DFT results

With PBEsol ΔSCF on r2SCAN+rVV10 geometries, we obtain for a Ti atom (in Br2Ti; bonded to 2 Br, and to 2 O of the surface) of the adsorbed product of the step O-H* + O-TiBr3* → (O)2TiBr2* + HBr (earlier: TiBr4 binds at O-H and loses Br as HBr) on hydroxyl-covered anatase TiO2(001) with a terminal OH density of 4.7 × 10¹⁴ cm⁻² (surface concentration Γ = 0.78 nm⁻²) (remark: not checked against measurements; the real surface's full reconstruction is left out; the product may have lower forms; less sure for a transition metal in a compound) a Ti 2p3/2 CLS relative to Ti coordinated to 4 Br in an isolated TiBr4 molecule of -1.27 eV.
With RPBE ΔSCF on r2SCAN+rVV10 geometries, we obtain for a Ti atom (in ClTi; bonded to Cl, and to 4 W of the surface) of the adsorbed product of the step TiCl2* → TiCl* + Cl* (earlier: TiCl4 dissociates at its bond to Cl, then the fragment gives Cl to the face) on bare W(110) surface (surface concentration Γ = 0.88 nm⁻²) (remark: not checked against measurements; the product may have lower forms; less sure for a transition metal in a compound) a shift in Ti 2p3/2 core ionisation energy (binding energy plus adsorbate-free surface work function) relative to titanium attached to 4 Cl in TiCl4 gas of -6.04 eV.
Calculations on a Ti atom (in Cl3Ti; bonded to 3 Cl, and to 2 Ge of the surface) of the adsorbed product of the step TiCl4 → TiCl3* + Cl* on bare Ge(100), with buckled dimers (p(2×2)) (coverage 0.78 per nm²) with HSE06 ΔSCF on r2SCAN+rVV10 geometries (remark: not checked against measurements; the product may have lower forms; less sure, as electrons probably drifted into a level that the hole pulls down; less sure for a transition metal in a compound) yield a Ti 2p3/2 CLS relative to Ti coordinated to 4 Cl in an isolated TiCl4 molecule of -4.57 eV.